CoPdP (P4/nmm), (100) surface, 8.9 Å film / r²SCAN+rVV10 / WF 4.95 eV
MoNiAs(101̄0) surface (P6̄2m), d_slab = 10.3 Å / r²SCAN+rVV10 / WF 4.29 eV
HfNi₆Si₆(101̄1) surface (P6/mmm), d_slab = 7.4 Å / SOGGA / WF 4.86 eV
Bi₂In₂Sb₂Te₉, Mg-for-Bi substitution in a sheet, 1 in every 4 substituted / DFT (PBEsol) (remark: doubtful) / WF 5.17 eV
NbGe, (001) film, about 10 Å thick / hybrid DFT (HSE06) / WF 4.07 eV
LuPb₂(101) surface (I4/mmm), d_slab = 10.9 Å / r²SCAN+SOC / WF 3.77 eV
TiMn₂Ga₅(100) surface (I4/mmm), d_slab = 3.8 Å / PBEsol+SOC / WF 4.50 eV
CrMoCN (P-3m1), (11-20) surface, 6.9 Å film / DFT (PBEsol) / WF 4.27 eV
RhAl₆Ge₂(101̄0) surface (P6̄2m), d_slab = 5.8 Å / hybrid DFT (HSE06) / WF 4.03 eV
Zr₃Cr₂N₅(100) surface (C2/m), d_slab = 4.4 Å / DFT (PBEsol) / WF 4.55 eV
Nb₄CrSi₃(101) surface (I4/mcm), d_slab = 8.8 Å / hybrid DFT (HSE06) / WF 4.14 eV
Mg₃PtAu₂(110) surface (P4/mmm), d_slab = 4.5 Å / DFT (PBEsol) / WF 3.81 eV
LaYBC₂(100) surface (I4mm), d_slab = 11.2 Å / WC (remark: doubtful: the cells may differ in a second way, such as a distortion that only some of them made, so their differences needn't come from the stated change) / WF 2.82 eV
Mn2Fe3Co2 (C2/m), (110) surface, 3.8 Å film / DFT (PBEsol) / WF 4.80 eV
ZrRhPdAl(100) surface (I4̄m2), d_slab = 6.2 Å / DFT (r2SCAN) / WF 3.95 eV
TaMn(110) surface (Pm3̄m), d_slab = 10.7 Å / DFT (PBEsol) / WF 4.72 eV
LaZrCu(001) surface (Cmcm), d_slab = 7.4 Å / DFT (r2SCAN) / WF 3.46 eV
Co₂Ni₃(110) surface (I4/mmm), d_slab = 5.2 Å / DFT (r2SCAN) / WF 4.73 eV
Ru2NiGeSi2 (P4/mmm), (110) surface, 6.3 Å film / DFT (PBEsol) / WF 4.91 eV
Ta₃Mo₄(0001) surface (R3̄m), d_slab = 19.5 Å / vdW-DF-cx / WF 4.10 eV
YCuBi₂(100) surface (P4/nmm), d_slab = 9.0 Å / N12 / WF 3.56 eV
TiS₂ (P6₃mc), atomically thin sheet, 3 layers thick / DFT (LDA) (remark: doubtful) / WF 5.99 eV
MgAu₃Zn₄(010) surface (C2/m), d_slab = 9.1 Å / r²SCAN+SOC / WF 4.21 eV
MnFe3Co (Imm2), (110) surface, 7.9 Å film / hybrid DFT (HSE06) (remark: doubtful) / WF 4.84 eV